Computed values

crystal, space group, system, lab value, method, remark, result
monoclinic ordered FeAl1.5Ga0.5, #5, -, -, PET-OMat-S (machine-learned potential), -, formation energy -0.2 eV atom⁻¹
monoclinic ordered GaSb0.25As0.75, #8, -1.5% uniaxial strain along [001], "GaSb0.25As0.75 (alloy, F-43m): band gap 1.08 eV (film, 300 K, photoemission)", B3LYP, -, calculated lowest direct band-gap energy E_dir 0.811 eV
C2H6Br5SeTa, Cmc21, "+1.6% biaxial strain in the (100) plane, other dimensions held", -, r2SCAN+D3(BJ), -, calculated lowest direct band-gap energy E_dir 2.309 eV
rhombohedral ordered Ga1.25Al0.75NAs, #160, -, -, MS-B86bl, doubtful: it includes the strain energy of another functional's geometry, formation energy -0.2 eV atom⁻¹
orthorhombic SbB2NAs2, #44, at 1 GPa, -, r2SCAN+D3(BJ), -, lattice parameter a 2.833 Å; b 3.305 Å; length of lattice vector c 19.10 Å; ρ_calc 5.707 g/cm³; average nearest-neighbour interatomic distance 1.944 Å; shortest center-to-vertex distance in the B coordination polyhedron 1.615 Å
trigonal TaNbInB, #164, -, -, DFT-PBEsol, -, calculated band gap Eg 0.0 eV
trigonal Nb2RhCu3Al2, #156, -, -, DFT-r2SCAN, -, formation energy -0.3 eV atom⁻¹
hexagonal Sr2CuZn2Sb3, #194, at 0.5 GPa, -, B3LYP, doubtful, calculated lowest direct band-gap energy E_dir 0.194 eV
orthorhombic TiNAt, #59, on the lattice of HfNAt, -, PET-MAD-S 1.6+D3(BJ) (machine-learned potential), -, bulk elastic modulus 14 GPa
antiperovskite Ba3SnO, #221, +3% biaxial strain in the (001) plane, -, DFT-HSE06, -, calculated band gap Eg 0.0 eV
tetragonal W8Pt, #139, at 4 GPa, -, PET-OMat-S (machine-learned potential), -, average volume per atom 16 Å^3/atom
IrCu3Al6, P3m1, -, -, DFT-r2SCAN, -, mean density of states in a window of roughly ±0.2 eV centred on EF 0.163 states/eV per atom